Computed values

When F2H2OV2 (C2/c) (+3.6% shear strain between [010] and [001]) is calculated with r2SCAN0, the calculated band-gap energy is 4.0 eV.

When S2Se4Te2TiV3 (P3m1) is calculated with PBEsol+DMFT, the calculated band-gap energy is 0.0 eV.

We ran r2SCAN meta-GGA on LuScSi (I4/mmm) (-3% biaxial strain in the (001) plane, other dimensions held) and found that its calculated band-gap energy is 0.0 eV.

We ran rev-vdW-DF2 on Al6Mn5 (Immm) and found that its calculated band-gap energy is 0.0 eV.

We ran r2SCAN meta-GGA on AgPt4Sb3Sr2 (P-4m2) (-1.5% uniaxial strain along [001]) and found that its calculated band-gap energy is 0.0 eV.

We ran PBE0 on okayamalite (B2Ca2O7Si) (-2% uniaxial strain along [100]) and found that its calculated band-gap energy is 8.5 eV.

When Ag2O4SiZn (Pc) (+1.5% biaxial strain in the (010) plane, other dimensions held) is calculated with HSE06 hybrid DFT, the calculated band-gap energy is 2.2 eV.

We ran SCAN+rVV10 on C6H10Br2HgN2S4 (P-1) (at 1.5 GPa) and found that its calculated band-gap energy is 3.1 eV.

We ran HSE06 hybrid DFT on Sc3AlTe6 (R-3) and found that its calculated band-gap energy is 0.8 eV.

When Fe7Ni (I4/mmm) is calculated with PBEsol+SOC, the calculated band-gap energy is 0.0 eV.

When Mo3S5Se (R3) is calculated with B3LYP, the calculated band-gap energy is 1.6 eV.

When C10H12N2S4 (P-1) is calculated with DD-r2SCANH, the calculated band-gap energy is 5.1 eV.

When Mn7Pb (Fm-3m) (on the lattice of Mn7Ge) is calculated with TM, the calculated band-gap energy is 0.0 eV.

When CrFrTe2 (R-3m) is calculated with HSE06 hybrid DFT, the calculated band-gap energy is 0.8 eV.

When Ni7Sn (P-6m2) (-3.6% biaxial strain in the (0001) plane, other dimensions held) is calculated with r2SCAN meta-GGA, the calculated band-gap energy is 0.0 eV.

In experiments on Mg2O4Si (forsterite, Pnma), the optical gap is 7.5 eV (single crystal, onset of absorption, possibly excitonic, band gap may be higher, optical transmission). We ran M06-2X on wadsleyite (Mg2O4Si) and found that its calculated band-gap energy is 9.9 eV.